DFT results

Formula & System & Method & Remark & Infrared intensity (per cell, field normal to the surface) [km/mol] \\
\hline
pristine Ru(0001) & band of the C-H stretch of CH3 bonded to N (the higher in wavenumber of 2 such; 2 modes per cell) at the reacting site before the step SiMe3* → SiMe2* + Me* (earlier: SiMe3(NMe2) dissociates at its bond to NMe2), computational cell 1.0 nm² in area & PBEsol & not checked against measurements & 36 \\
hydroxyl-terminated monoclinic HfO$_{2}$($\bar{1}$11) with 2.3 terminal and 2.3 bridged OH per nm² & band of the bend of OH bonded to two Hf (the higher in wavenumber of 2 such; 2 modes per cell) at the reacting site before the step O-H* + SiCl4 → O-SiCl3* + HCl, computational cell 1.3 nm² in area & r2SCAN+rVV10 & not checked against measurements & 2.0 \\